First-principles data

Crystal	Space group	Method	Remark	Formation energy [eV/atom]	expt.
Sc-Cu-Al-Ga compound ScCu2AlGa2	Cccm	mBEEF	doubtful: it includes the strain energy of another functional's geometry	-0.4	-
Mn2Ga2Se5	P-3m1	optB86b-vdW	not the ground state; doubtful: it includes the strain energy of another functional's geometry	-0.4	-
Mo-Ru compound Mo2Ru5	R-3m	PET-OMat-S (machine-learned potential)	-	0.1	-
Ba-Au-Sn compound Ba2Au2Sn	Immm	PET-OMat-S (machine-learned potential)	-	-0.7	-
Sc4IrCuAuIn	P2/m	PBEsol	-	-0.7	-
gold aluminum sulfide AuAlS2	Ibam	LDA	doubtful: it includes the strain energy of another functional's geometry	-0.8	-
W-Ag compound W5Ag	Cmmm	HSE06	doubtful: it includes the strain energy of another functional's geometry	0.5	-
CaAsSe3	P1	r2SCAN	-	-0.9	-
Ag-Rh-Al-Cu compound AgRhAl4Cu4	P4/m	HSE06	doubtful: it includes the strain energy of another functional's geometry	-0.4	-
lead oxide PbO	P212121	MACE-MPA-0 (machine-learned potential)	-	-1.2	PbO (red tetragonal, P4/nmm): formation enthalpy = -219.4 kJ/mol, or -1.137 eV/atom (298 K)
strontium tantalum fluoride SrTaF7	P21/m	HSE06	-	-3.7	-
Zr-Pt-Hg-Au compound ZrPt4Hg3Au	Fmm2	MACE-MPA-0 (machine-learned potential)	doubtful: it relaxed to a cell whose proportions differ from the given one's by over 8%	-0.1	-
Sc4ZrAg	P4/mmm	PET-OMat-S (machine-learned potential)	-	-0.1	-
Ga12Sn3Sb6TeS2	Fmm2	MACE-MPA-0+D3(BJ) (machine-learned potential)	-	-0.1	-
SrCa5O6	C2/m	PBEsol	-	-3.0	-
indium gallium aluminum antimonide In4GaAlSb6	P3m1	r2SCAN	-	-0.2	-
Zr-Pd-Zn-Al compound Zr2Pd4ZnAl	P-3m1	vdW-DF3-opt2	doubtful: it includes the strain energy of another functional's geometry	-0.7	-
yttrium bismuth copper oxide YBi2Cu3O6	C2/m	r2SCAN	-	-1.5	-
barium indium germanide BaIn4Ge2	P42/mnm	SOGGA	doubtful: it includes the strain energy of another functional's geometry	-0.2	-
Cu-Au-Ag compound CuAuAg7	P312	MS-B86bl	-	0.0	-
scheelite-type ScVO4	I41/a	PBEsol	-	-2.9	-
Mo2Sn2Se5S3	Pm	r²SCAN-L	doubtful: it includes the strain energy of another functional's geometry	-0.3	-
Ta-W-Mo compound Ta3W2Mo2	P-1	vdW-DF3-opt1	doubtful: it includes the strain energy of another functional's geometry	-0.1	-
Sb2Se3	P21/m	PBEsol	-	-0.2	Sb2Se3 (orthorhombic, Pnma): formation enthalpy = -127 kJ/mol
La-Rh-Ga compound LaRhGa	P63/mmc	PET-OMAD-S (machine-learned potential)	doubtful: it relaxed to a cell whose proportions differ from the given one's by over 8%	-0.8	-
Pd-Ga-Sn compound PdGa3Sn	P21/m	MS1	doubtful: it includes the strain energy of another functional's geometry	-0.3	-
Nb-Ta-Mo compound NbTa4Mo4	Imm2	r2SCAN	-	-0.2	-
Cu-Zn-Ga compound CuZn3Ga	Cmcm	HSE06	doubtful: it includes the strain energy of another functional's geometry	0.0	-
magnesium cadmium oxide MgCdO2	Pmmn	r²SCAN+rVV10	-	-2.1	-
Cu2HgSiS4	I-42m	HSE06	-	-0.5	-
Be2Ag4SiGeTe8	Amm2	r2SCAN	doubtful: it includes the strain energy of another functional's geometry	-0.1	-
VW2CN2	P-6m2	HSE06	doubtful: it includes the strain energy of another functional's geometry	-0.6	-